First-principles data

r2SCAN+rVV10 run on Ga2Si2O7 (P21/c), (100) surface finished: surface energy = 0.9 J/m2
strained cells' stresses (r2SCAN+rVV10) run on SrBiO₂I (Cmcm, No. 63) finished: longitudinal modulus, as AMSET was given it = 79 GPa
r2SCAN+D4 run on tolovkite (IrSbS) (P2₁3, No. 198) finished: magnetic moment = 0.0 μB/atom
ensemble Monte Carlo (on r2SCAN's valleys corrected by HSE06) run on chalcopyrite copper gallium ditelluride finished: fall of the electrons' velocity between the field of its maximum and twice that field = 17 %, maximum drift velocity of electrons = 0.68 10⁷ cm/s, field at which electrons reach 90% of their maximum velocity = 2.4 kV/cm, electron mobility along the field by Monte Carlo = 3500 cm²/(V s), mean energy of electrons at 20 kV/cm = 0.205 eV, mean velocity of electrons over their first 50 nm at 20 kV/cm = 1.46 10⁷ cm/s
HSE06 run on BiInO₄ (Cmmm, No. 65) finished: complexity factor of the electrons in HSE06 = 1, electron mass in HSE06, in the lightest direction = 0.13 mₑ, electron mass in HSE06, in the heaviest direction = 0.20 mₑ, assured complexity factor of the electrons in HSE06 = 1, assured density-of-states mass of the electrons in HSE06 = 0.15 mₑ
r2SCAN+D4 run on Ga₂AlN₃ (Cmc2₁, No. 36) finished: volume = 11 Å³/atom
r²SCAN run on Sc2Mg2Ti (I4/mmm) finished: magnetic moment = 0.0 μB/atom
r²SCAN run on Ta3Be2 (P4/mbm) finished: volume = 14 Å³/atom